Within r²SCAN, GaZnNa<sub>2</sub>F<sub>8</sub> in Cmmm is found to have a DOS effective mass m<sub>d</sub>* of the conduction band of 25 mₑ, a CB effective density of states at 300 K of 3.2e+21 per cm³, a hole effective mass of 13 mₑ, a density-of-states mass m<sub>d</sub>* for holes of 12 mₑ, an effective density of states for holes at T = 300 K of 1.1e+21 per cm³ and an energy separation to the next valence band of the same spin of 0.00 eV.
Sc<sub>2</sub>Se<sub>3</sub> (scandium(III) selenide) in P-1 was studied in r²SCAN, where its DOS effective mass m<sub>d</sub>* of the conduction band equals 3.3 mₑ, its CB effective density of states at 300 K equals 1.5e+20 per cm³, its energy difference between the first and second conduction bands equals 0.09 eV, its hole effective mass equals 0.55 mₑ, its density-of-states mass m<sub>d</sub>* for holes equals 0.85 mₑ and its effective density of states for holes at T = 300 K equals 2e+19 per cm³.
CsTl2ScCl6 in R-3 was studied in r2SCAN+rVV10, where its DOS effective mass m<sub>d</sub>* of the conduction band equals 6.5 mₑ, its CB effective density of states at 300 K equals 4.2e+20 per cm³, its energy difference between the first and second conduction bands equals 0.00 eV, its hole effective mass equals 2.6 mₑ, its density-of-states mass m<sub>d</sub>* for holes equals 2.6 mₑ and its effective density of states for holes at T = 300 K equals 1.1e+20 per cm³.
Within r2SCAN+rVV10, Nd<sub>2</sub>GeCl<sub>2</sub> in P-3m1 is found to have a DOS effective mass m<sub>d</sub>* of the conduction band of 0.91 mₑ, a CB effective density of states at 300 K of 2.2e+19 per cm³, an energy difference between the first and second conduction bands of 2.40 eV, a hole effective mass of 1.0 mₑ, a density-of-states mass m<sub>d</sub>* for holes of 2.3 mₑ and an effective density of states for holes at T = 300 K of 8.8e+19 per cm³.
Within r2SCAN+U, CrBi<sub>2</sub>TlO<sub>6</sub> in R3 is found to have a DOS effective mass m<sub>d</sub>* of the conduction band of 0.96 mₑ, a CB effective density of states at 300 K of 2.4e+19 per cm³, a ΔE to next CB (same spin) of 1.74 eV, an energy distance to the bottom of the conduction band of opposite spin of 0.29 eV, a hole effective mass of 3.0 mₑ and a density-of-states mass m<sub>d</sub>* for holes of 4.6 mₑ.
ScCuBaTe<sub>2</sub>Se in Cmcm was studied in r2SCAN+rVV10, where its DOS effective mass m<sub>d</sub>* of the conduction band equals 0.58 mₑ, its CB effective density of states at 300 K equals 1.1e+19 per cm³, its energy difference between the first and second conduction bands equals 0.32 eV, its hole effective mass equals 0.46 mₑ, its density-of-states mass m<sub>d</sub>* for holes equals 0.52 mₑ and its effective density of states for holes at T = 300 K equals 9.3e+18 per cm³.
Au(AsF6)F in Imma was studied in r²SCAN, where its DOS effective mass m<sub>d</sub>* of the conduction band equals 5.7 mₑ, its CB effective density of states at 300 K equals 3.4e+20 per cm³, its ΔE to next CB (same spin) equals 2.89 eV, its hole effective mass equals 7.2 mₑ, its density-of-states mass m<sub>d</sub>* for holes equals 9.3 mₑ and its effective density of states for holes at T = 300 K equals 7.1e+20 per cm³.
V<sub>5</sub>Ba<sub>5</sub>O<sub>14</sub> in C2 was studied in r2SCAN+U, where its DOS effective mass m<sub>d</sub>* of the conduction band equals 4.9 mₑ, its CB effective density of states at 300 K equals 2.7e+20 per cm³, its ΔE to next CB (same spin) equals 0.19 eV, its energy distance to the bottom of the conduction band of opposite spin equals 0.42 eV, its hole effective mass equals 2.9 mₑ and its density-of-states mass m<sub>d</sub>* for holes equals 2.1 mₑ.
alpha-lithium amide in I-4 was studied in r²SCAN, where its DOS effective mass m<sub>d</sub>* of the conduction band equals 0.56 mₑ, its CB effective density of states at 300 K equals 1.1e+19 per cm³, its energy difference between the first and second conduction bands equals 1.67 eV, its hole effective mass equals 6.9 mₑ, its density-of-states mass m<sub>d</sub>* for holes equals 11 mₑ and its effective density of states for holes at T = 300 K equals 9.2e+20 per cm³.
Within r²SCAN, ε-vanadyl phosphate in Cc is found to have a DOS effective mass m<sub>d</sub>* of the conduction band of 2.9 mₑ, a CB effective density of states at 300 K of 1.3e+20 per cm³, an energy difference between the first and second conduction bands of 0.08 eV, a hole effective mass of 3.0 mₑ, a density-of-states mass m<sub>d</sub>* for holes of 5.8 mₑ and an effective density of states for holes at T = 300 K of 3.5e+20 per cm³.
TcThRbN<sub>4</sub> in P2<sub>1</sub>/m was studied in r²SCAN, where its DOS effective mass m<sub>d</sub>* of the conduction band equals 1.8 mₑ, its CB effective density of states at 300 K equals 5.8e+19 per cm³, its energy difference between the first and second conduction bands equals 0.00 eV, its hole effective mass equals 5.5 mₑ, its density-of-states mass m<sub>d</sub>* for holes equals 12 mₑ and its effective density of states for holes at T = 300 K equals 1.1e+21 per cm³.
Within r²SCAN, SnSrB<sub>12</sub> in Fm-3m is found to have a DOS effective mass m<sub>d</sub>* of the conduction band of 0.66 mₑ, a CB effective density of states at 300 K of 1.3e+19 per cm³, an energy difference between the first and second conduction bands of 1.17 eV, a hole effective mass of 0.33 mₑ, a density-of-states mass m<sub>d</sub>* for holes of 1.2 mₑ and an effective density of states for holes at T = 300 K of 3.2e+19 per cm³.
Within r²SCAN, argyrodite Ag<sub>8</sub>GeS<sub>6</sub> is found to have a DOS effective mass m<sub>d</sub>* of the conduction band of 0.21 mₑ, a CB effective density of states at 300 K of 2.4e+18 per cm³, an energy difference between the first and second conduction bands of 0.89 eV, a hole effective mass of 2.5 mₑ, a density-of-states mass m<sub>d</sub>* for holes of 2.1 mₑ and an effective density of states for holes at T = 300 K of 7.7e+19 per cm³.
Within r²SCAN, K<sub>2</sub>CdSe<sub>2</sub>O<sub>6</sub> in R-3m is found to have a DOS effective mass m<sub>d</sub>* of the conduction band of 0.78 mₑ, a CB effective density of states at 300 K of 1.7e+19 per cm³, an energy difference between the first and second conduction bands of 0.48 eV, a hole effective mass of 9.1 mₑ, a density-of-states mass m<sub>d</sub>* for holes of 18 mₑ and an effective density of states for holes at T = 300 K of 1.8e+21 per cm³.
FeBaSi<sub>4</sub>O<sub>10</sub> in P4/nmm was studied in r2SCAN+U, where its DOS effective mass m<sub>d</sub>* of the conduction band equals 0.33 mₑ, its CB effective density of states at 300 K equals 4.8e+18 per cm³, its ΔE to next CB (same spin) equals 1.53 eV, its energy distance to the bottom of the conduction band of opposite spin equals 0.25 eV, its hole effective mass equals 45 mₑ and its density-of-states mass m<sub>d</sub>* for holes equals 11 mₑ.
C9H11Br2NO5 in P-1 was studied in r2SCAN+rVV10, where its DOS effective mass m<sub>d</sub>* of the conduction band equals 7.8 mₑ, its CB effective density of states at 300 K equals 5.5e+20 per cm³, its energy difference between the first and second conduction bands equals 0.15 eV, its hole effective mass equals 4.2 mₑ, its density-of-states mass m<sub>d</sub>* for holes equals 6.0 mₑ and its effective density of states for holes at T = 300 K equals 3.7e+20 per cm³.